crystal	symmetry	case	functional	result
cubic Mn$_3$Fe$_8$Si$_5$	Pm$\bar{3}$m	-	r²SCAN	energy of formation -0.21 eV/atom
tetragonal SrNi$_2$As$_2$	I4/mmm	-	r²SCAN	density 6.50 g/cm³; energy above competing phases -10 meV/atom; cohesive energy 4.09 eV/atom; states at Fermi level 0.63 per eV per atom
orthorhombic Li$_2$SrMg$_{10}$	Fmmm	-	r²SCAN	energy of formation -0.04 eV/atom
hexagonal HoMn$_6$Ge$_6$	P6/mmm	(10$\bar{1}$1) slab	r²SCAN	work function 4.50 eV
monoclinic MgAsSe$_3$	C2/m	-	r2SCAN+rVV10	net moment 0.00 μB/atom
Mg2NiIrO6	R3	-	r2SCAN+U	shear modulus 83 GPa; Young's modulus 213 GPa
Ca4Sn2O	I41/amd	-	r2SCAN+rVV10	volume 23.9 Å³/atom
monoclinic Ta$_6$TeSe$_2$	C2/m	-	r2SCAN+D4	bulk modulus 66 GPa